DFT results

Task: estimate the optB86b-vdW result for Ti2Co7 intermetallic (Fmmm, orthorhombic).
Answer: average DOS within approximately ±0.2 eV of the Fermi level 1.403 states/eV per atom, spin polarisation near the Fermi level -51.08 % and largest atomic spin magnetic moment 1.224 Bohr magnetons

Task: estimate the LDA (VWN) result for Ag2Tl intermetallic (Cmcm, orthorhombic).
Answer: average DOS within approximately ±0.2 eV of the Fermi level 0.275 states/eV per atom

Task: estimate the DFT-LDA result for Zr3GeP (Cmcm, orthorhombic).
Answer: average DOS within approximately ±0.2 eV of the Fermi level 0.654 states/eV per atom

Q: What does rMS-RPBEl give for NiAgCu2In2 intermetallic (P3m1, trigonal)?
A: The average DOS within approximately ±0.2 eV of the Fermi level is 0.305 states/eV per atom.